When tetragonal LaMo2Al4 (No. 139) is calculated with DFT-r2SCAN, the E_form is -0.3 eV atom⁻¹. When tetragonal BaRh2P2 (No. 139) is calculated with DFT-PBE, the E_form is -1.0 eV atom⁻¹. We ran DFT-PBE on tetragonal KCoF3 (No. 123) and found that its E_form is -2.2 eV atom⁻¹. When orthorhombic Cs2WO4 (No. 62) is calculated with DFT-HSE06, the E_form is -2.2 eV atom⁻¹.